DFT results

compound & space group & case & functional & remark & configuration coordinate displacement ΔQ for the +1/0 transition [amu^½ Å] & largest single-atom relaxation between charge states +1 and 0 [Å] \\
\hline
β-Si3N4 & P63/m & Ge on N's site, on the N site with 3 Si neighbours at a mean 1.73 Å, net spin 0 μB at charge +1 and 1 μB at charge 0 & DFT-HSE06 & one charge is never the lowest (negative U) & 3.81 & 0.40 \\